Computed values

| Formula | Symmetry | observed | Method | Remark | Result |
|---|---|---|---|---|---|
| Y24Al7IrO48 | P1 | - | r2SCAN | the magnetic order is undecided | largest site-resolved magnetic moment 0.69 Bohr magnetons; saturation magnetization 0.02 T; ferromagnetic stabilization energy relative to the lowest competing magnetic order 0.0 meV per magnetic atom |
| Cu(BF4)F | C2/c | - | r2SCAN | - | largest site-resolved magnetic moment 0.76 Bohr magnetons; saturation magnetization 0.00 T; ferromagnetic stabilization energy relative to the lowest competing magnetic order -18 meV per magnetic atom |
| La27Pt17Si | P1 | - | r2SCAN | - | largest site-resolved magnetic moment 0.02 Bohr magnetons; saturation magnetization 0.01 T; absolute value of the spin polarization at EF 1 % |
| Ti4ZnN2 | P63/mmc | - | r2SCAN | the magnetic order is undecided | largest site-resolved magnetic moment 0.22 Bohr magnetons; saturation magnetization 0.09 T; absolute value of the spin polarization at EF 7 %; ferromagnetic stabilization energy relative to the lowest competing magnetic order 2 meV per magnetic atom |
| MoBe4Cd3Sn8P16 | I-4 | - | r2SCAN | - | largest site-resolved magnetic moment 1.92 Bohr magnetons; saturation magnetization 0.06 T |
| Ti3Ta | Fm-3m | - | r2SCAN | - | largest site-resolved magnetic moment 0.98 Bohr magnetons; saturation magnetization 0.23 T; absolute value of the spin polarization at EF 13 % |
| TiCrC2 | P63/mmc | - | r²SCAN+rVV10 | the magnetic order is undecided | largest site-resolved magnetic moment 0.54 Bohr magnetons; saturation magnetization 0.00 T; absolute value of the spin polarization at EF 0.00 %; ferromagnetic stabilization energy relative to the lowest competing magnetic order -3 meV per magnetic atom |
| Ca7GaIr16O48 | Cm | - | r2SCAN | - | largest site-resolved magnetic moment 0.73 Bohr magnetons; saturation magnetization 0.01 T; ferromagnetic stabilization energy relative to the lowest competing magnetic order -41 meV per magnetic atom |
| Mg7In8MoF40 | P-1 | - | r2SCAN | the magnetic order is undecided | largest site-resolved magnetic moment 1.66 Bohr magnetons; saturation magnetization 0.05 T; absolute value of the spin polarization at EF 7 %; ferromagnetic stabilization energy relative to the lowest competing magnetic order 0.0 meV per magnetic atom |
| Mn4Fe2Ga3 | P-3m1 | - | r2SCAN | - | largest site-resolved magnetic moment 3.47 Bohr magnetons; absolute value of the spin polarization at EF 36 %; ferromagnetic stabilization energy relative to the lowest competing magnetic order 19 meV per magnetic atom |
| Ag16Hg7TiSn8Se8S24 | Cm | - | r²SCAN+rVV10 | the magnetic order is undecided | largest site-resolved magnetic moment 0.67 Bohr magnetons; saturation magnetization 0.01 T; absolute value of the spin polarization at EF 6 %; ferromagnetic stabilization energy relative to the lowest competing magnetic order 0.0 meV per magnetic atom |
| PbMg7Mo16O32 | I-42m | - | r²SCAN+U | - | largest site-resolved magnetic moment 1.73 Bohr magnetons; saturation magnetization 0.00 T; ferromagnetic stabilization energy relative to the lowest competing magnetic order -231 meV per magnetic atom |
| La4RhTe3 | P2/c | - | r²SCAN+rVV10 | the magnetic order is undecided | largest site-resolved magnetic moment 0.08 Bohr magnetons; saturation magnetization 0.04 T; absolute value of the spin polarization at EF 39 %; ferromagnetic stabilization energy relative to the lowest competing magnetic order 4 meV per magnetic atom |
| La16CuSi11 | P-4 | - | r2SCAN | the magnetic order is undecided | largest site-resolved magnetic moment 0.10 Bohr magnetons; saturation magnetization 0.02 T |
| LiGdTe2 | P3m1 | - | r2SCAN | the magnetic order is undecided | largest site-resolved magnetic moment 7.02 Bohr magnetons; saturation magnetization 0.63 T; ferromagnetic stabilization energy relative to the lowest competing magnetic order -1 meV per magnetic atom |
| Ag7FeCr8Zr8S32 | Fmm2 | - | r2SCAN | the magnetic order is undecided | largest site-resolved magnetic moment 3.02 Bohr magnetons; saturation magnetization 0.00 T; absolute value of the spin polarization at EF 0.00 %; ferromagnetic stabilization energy relative to the lowest competing magnetic order -10 meV per magnetic atom |
| SmTiGe | I4/mmm | - | r2SCAN | 4f moments left out | largest site-resolved magnetic moment 1.03 Bohr magnetons; saturation magnetization 0.34 T; absolute value of the spin polarization at EF 31 %; ferromagnetic stabilization energy relative to the lowest competing magnetic order 21 meV per magnetic atom |
| ZnZrB4C16N16 | P-3m1 | - | r²SCAN+rVV10 | the magnetic order is undecided | largest site-resolved magnetic moment 0.44 Bohr magnetons; saturation magnetization 0.04 T; absolute value of the spin polarization at EF 100 % |
| MnGe2Se4 | C2/m | - | r²SCAN+rVV10 | - | largest site-resolved magnetic moment 4.40 Bohr magnetons; saturation magnetization 0.00 T; ferromagnetic stabilization energy relative to the lowest competing magnetic order -7 meV per magnetic atom |
| Mg3Ru2O7 | C2/m | - | r2SCAN | the magnetic order is undecided | largest site-resolved magnetic moment 0.88 Bohr magnetons; saturation magnetization 0.00 T |
| AlTi15O32 | P-4m2 | - | r²SCANh | the magnetic order is undecided | largest site-resolved magnetic moment 0.19 Bohr magnetons; saturation magnetization 0.02 T |
| Lu24Cu7VO48 | P1 | - | r²SCAN+U | the magnetic order is undecided | largest site-resolved magnetic moment 0.72 Bohr magnetons; saturation magnetization 0.02 T; ferromagnetic stabilization energy relative to the lowest competing magnetic order 0.0 meV per magnetic atom |
| Ba16Co15CrO48 | P-1 | - | r²SCAN+U | the magnetic order is undecided | largest site-resolved magnetic moment 1.59 Bohr magnetons; saturation magnetization 0.01 T; ferromagnetic stabilization energy relative to the lowest competing magnetic order -8 meV per magnetic atom |
| C14 Laves phase NbFe2 | P63/mmc | - | r2SCAN | - | largest site-resolved magnetic moment 2.61 Bohr magnetons; saturation magnetization 1.26 T; absolute value of the spin polarization at EF 44 %; ferromagnetic stabilization energy relative to the lowest competing magnetic order 25 meV per magnetic atom |
| Tm6NiTe2 | P-62m | - | r2SCAN | 4f moments left out; the magnetic order is undecided | largest site-resolved magnetic moment 0.12 Bohr magnetons; saturation magnetization 0.09 T; absolute value of the spin polarization at EF 19 %; ferromagnetic stabilization energy relative to the lowest competing magnetic order 2 meV per magnetic atom |
| EuCuGa2 | Cmcm | - | r²SCAN+rVV10 | - | largest site-resolved magnetic moment 6.78 Bohr magnetons; saturation magnetization 0.00 T; absolute value of the spin polarization at EF 0.00 %; ferromagnetic stabilization energy relative to the lowest competing magnetic order -5 meV per magnetic atom |
| Ca4AuZr3V8O32 | Cm | - | r2SCAN | the magnetic order is undecided | largest site-resolved magnetic moment 0.50 Bohr magnetons; saturation magnetization 0.02 T; ferromagnetic stabilization energy relative to the lowest competing magnetic order 0.0 meV per magnetic atom |
| Fe8Al3 | R-3m | - | r2SCAN | - | largest site-resolved magnetic moment 2.70 Bohr magnetons; saturation magnetization 1.72 T; absolute value of the spin polarization at EF 69 %; ferromagnetic stabilization energy relative to the lowest competing magnetic order 19 meV per magnetic atom |
| CeFe6Ga6 | Immm | - | r2SCAN | - | largest site-resolved magnetic moment 2.66 Bohr magnetons; saturation magnetization 0.84 T; absolute value of the spin polarization at EF 4 % |
| MnGa2F6 | C2/c | - | r2SCAN | - | largest site-resolved magnetic moment 4.23 Bohr magnetons; saturation magnetization 0.00 T; ferromagnetic stabilization energy relative to the lowest competing magnetic order -2 meV per magnetic atom |
| τ-manganese aluminum | - | MnAl (L1_0, P4/mmm): saturation magnetisation 0.704 T; MnAl (τ, P4/mmm): ordered moment 1.94 μB (for Mn) | r2SCAN | - | largest site-resolved magnetic moment 3.16 Bohr magnetons; saturation magnetization 0.00 T; absolute value of the spin polarization at EF 0.00 %; ferromagnetic stabilization energy relative to the lowest competing magnetic order -47.6 meV per magnetic atom |
| Ca15Cu16CoO32 | C2/m | - | r²SCAN+U | - | largest site-resolved magnetic moment 2.70 Bohr magnetons; saturation magnetization 0.05 T; ferromagnetic stabilization energy relative to the lowest competing magnetic order -39 meV per magnetic atom |